Computed values

r2SCAN predicts that Nb4Tc2O15 in P-1 has a largest atomic moment of 1.35 μB, a magnetisation of 0.00 T and a lead of parallel spins over the best other order of -131.7 meV per magnetic atom.

HSE06+D3 predicts that CrP2N5 in P21/c has a largest atomic moment of 2.87 μB and a magnetisation of 0.00 T.

r2SCAN+U gives LaTi3O6 in C2/c a largest atomic moment of 0.66 μB, a magnetisation of 0.00 T and a lead of parallel spins over the best other order of -99 meV per magnetic atom.

r2SCAN gives Cu2RuO5 in C2/c a largest atomic moment of 0.92 μB, a magnetisation of 0.00 T, a size of the spin polarisation at Fermi level of 0.00 % and a lead of parallel spins over the best other order of -72 meV per magnetic atom.

r2SCAN+rVV10 predicts that Y2MnBBi in Cm (remark: the magnetic order is undecided) has a largest atomic moment of 3.69 μB, a magnetisation of 0.12 T, a size of the spin polarisation at Fermi level of 5 % and a lead of parallel spins over the best other order of -27 meV per magnetic atom.

r2SCAN predicts that La3Mn2PN4 in P4/mmm has a largest atomic moment of 2.88 μB, a magnetisation of 0.00 T, a size of the spin polarisation at Fermi level of 0.00 % and a lead of parallel spins over the best other order of -319 meV per magnetic atom.

r2SCAN gives Ba4TiIr2O12 in R-3m (remark: the magnetic order is undecided) a largest atomic moment of 0.96 μB and a magnetisation of 0.00 T.

PBEsol gives Li2Co2Rh2Ga5 in Cmcm (remark: the magnetic order is undecided) a largest atomic moment of 1.30 μB, a magnetisation of 0.21 T, a size of the spin polarisation at Fermi level of 22 % and a lead of parallel spins over the best other order of 1 meV per magnetic atom.